Computed values

ZnSc6Te2 (10-10) (space group P-62m, hexagonal), slab thickness = 6.7 Å | BEEF-vdW | density of electronic states g(E) within roughly 0.2 eV on either side of the Fermi level: 1.349 states/eV per atom